Computed values

1. BNO4 [I-4]: PBEsol electron band mass 2.04 mₑ